Calculated properties

## (100)-oriented zinc aluminum telluride surface [I-4], 2 Te termination above ZnAl2
r²SCAN+rVV10 results
E − E_VBM of occupied surface states: 0.58 eV
half the trace of the surface stress tensor (tensile positive): 0.1 N/m

## (010)-oriented rubidium orthophosphate surface [Pnma], Rb termination above O
r2SCAN results
E − E_VBM of occupied surface states: 0.18 eV
half the trace of the surface stress tensor (tensile positive): 0.5 N/m

## (001)-oriented gallium orthoniobate surface [C2/m], 2 O termination above Ga
r2SCAN results
E − E_VBM of occupied surface states: 0.28 eV
half the trace of the surface stress tensor (tensile positive): 4.4 N/m

## (011)-oriented BiCuO3 surface [Pnma], a half layer of O termination above a half layer of Cu, a half layer of O and Bi
r2SCAN results
E − E_VBM of occupied surface states: 0.35 eV
half the trace of the surface stress tensor (tensile positive): -0.2 N/m

## (010)-oriented hafnium titanate surface [P-1], O termination above O and Ti
r2SCAN results
E − E_VBM of occupied surface states: 0.38 eV
half the trace of the surface stress tensor (tensile positive): 0.6 N/m

## Sr2YGaS5 [Cmc21], (100) surface, ending in Sr2YGaS5 over Sr2YGaS5
r2SCAN results
E − E_VBM of occupied surface states: 0.43 eV
half the trace of the surface stress tensor (tensile positive): 0.0 N/m

## (011)-oriented La3SbN2 surface [Pmmn], Sb termination above 2 La
r2SCAN results
E − E_VBM of occupied surface states: 0.11 eV
half the trace of the surface stress tensor (tensile positive): 1.0 N/m

## (010)-oriented Ba2TiSe4 surface [P2_1/m], Se termination above Ba2TiSe2
r²SCAN+rVV10 results
E − E_VBM of occupied surface states: 0.10 eV
half the trace of the surface stress tensor (tensile positive): 0.1 N/m